Simulation summary

TiV2C2 (No. 166), (0001) surface / DFT-r2SCAN / work function φ: 4.7 eV